Simulation summary

We ran rev-vdW-DF2 on NbAuAl (P-6m2) (on the lattice of HfAuAl) (remark: without LO-TO splitting) and found that its maximum zone-center phonon frequency (no LO-TO splitting) is 319 cm⁻¹. We ran BLYP on Li3PS4 (P-43m) (remark: without LO-TO splitting) and found that its maximum zone-center phonon frequency (no LO-TO splitting) is 482 cm⁻¹. When HF (Cmc21) (at 1 GPa) is calculated with PET-OMAD-S+D3(BJ) (machine-learned potential) (remark: doubtful: it relaxed to a cell whose proportions differ from the given one's by over 8%; without LO-TO splitting), the maximum zone-center phonon frequency (no LO-TO splitting) is 2570 cm⁻¹. When TiAg2 (Cmmm) is calculated with PET-OMat-S (machine-learned potential) (remark: without LO-TO splitting), the maximum zone-center phonon frequency (no LO-TO splitting) is 194 cm⁻¹. When CsRbCd2Bi2 (P4mm) is calculated with hybrid DFT (HSE06) (remark: without LO-TO splitting), the maximum zone-center phonon frequency (no LO-TO splitting) is 126 cm⁻¹. When FeCo2NiN (P4/mmm) (on the lattice of FeCo2PdN) is calculated with hybrid DFT (HSE06) (remark: without LO-TO splitting), the maximum zone-center phonon frequency (no LO-TO splitting) is 679 cm⁻¹. When MgPd5 (Cmmm) (-1.2% biaxial strain in the (001) plane) is calculated with PET-MAD-S 1.6 (machine-learned potential) (remark: without LO-TO splitting), the maximum zone-center phonon frequency (no LO-TO splitting) is 276 cm⁻¹. When TaIr2B4 (Immm) (on the lattice of TaCo2B4) is calculated with PET-OMat-S (machine-learned potential) (remark: without LO-TO splitting), the maximum zone-center phonon frequency (no LO-TO splitting) is 906 cm⁻¹. When ZrNbRu (I4mm) is calculated with HISS (remark: without LO-TO splitting), the maximum zone-center phonon frequency (no LO-TO splitting) is 287 cm⁻¹. Experimentally, CdIn2S4 (spinel, Fd-3m) has a highest zone-centre phonon of 366 cm⁻¹ (single crystal, Raman, A1g mode). We ran DFT (PBEsol) on CdIn2S4 (I4/m) (remark: without LO-TO splitting) and found that its maximum zone-center phonon frequency (no LO-TO splitting) is 338 cm⁻¹. When Mg2AuGaS4 (I-42m) is calculated with DFT (PBEsol) (remark: without LO-TO splitting), the maximum zone-center phonon frequency (no LO-TO splitting) is 355 cm⁻¹. When fluorite-type PtGa2 (Fm-3m) (+2% uniaxial strain along [001], other dimensions held) is calculated with SevenNet-0 (machine-learned potential) (remark: without LO-TO splitting), the maximum zone-center phonon frequency (no LO-TO splitting) is 133 cm⁻¹.